Computed values

DD-RSH-CAM run on Si2CN4 (Aea2), Be on Si's site finished: distance from the Be atom to its nearest neighbour, N (charge +3) = 1.51 Å, displacement of the Be atom from the lattice site (charge +3) = 0.78 Å, distance from the Be atom to its nearest neighbour, N (charge +2) = 1.53 Å, displacement of the Be atom from the lattice site (charge +2) = 0.78 Å, distance from the Be atom to its nearest neighbour, N (charge +1) = 1.64 Å, displacement of the Be atom from the lattice site (charge +1) = 0.08 Å